Computed values

We ran r2SCAN with the coupling to phonons on CoNiSi4 (R-3m) (spin-orbit: if heavy) and found that its linear specific heat coefficient γel (r2SCAN, incl. any SOC correction) is 2.89 mJ/(mol K²).